Calculated properties

rev-vdW-DF2 gives 1T-TaTe2 in P-3m1, no. 164 a second-order elastic constant C13 of 18.33 GPa, a second-order elastic constant C33 of 41.40 GPa, a second-order elastic constant C44 of 18.58 GPa and a Voigt-Reuss-Hill Poisson ratio ν_VRH of 0.220.
PBEsol predicts that IrCoNi2Al4 in Amm2 has a mass density of 8.177 g/cm3, an average nearest-neighbor distance ⟨d_NN⟩ of 2.484 angstrom, an a of 2.880 angstrom, a cell length b of 5.692 angstrom, a c of 11.80 angstrom and an average distance from the Ir site to its 14 nearest neighbors of 2.700 angstrom.
SCAN predicts that orthorhombic Au2SiSe3 in Cmc21, no. 36 has a ΔE_f of -0.23 eV/atom.
PBEsol+DMFT predicts that Ti3Ag3Pt2 in R-3m has a calculated band-gap energy of 0.00 eV.